First-principles data

1. monoclinic ordered Cu2In0.5Ga0.5 (space group C2/m): r2SCAN spectral width of the hyperbolic regime 0.00 eV, average interband ε₂ between 800 and 2500 nm 29
2. La6RhZn5 (space group Immm): r2SCAN spectral width of the hyperbolic regime 0.00 eV, average interband ε₂ between 800 and 2500 nm 39
3. FeNi5Al4 (space group P4/mmm): r2SCAN spectral width of the hyperbolic regime 0.00 eV, average interband ε₂ between 800 and 2500 nm 21
4. Sc2PtAu (space group Amm2): r2SCAN spectral width of the hyperbolic regime 0.00 eV, average interband ε₂ between 800 and 2500 nm 41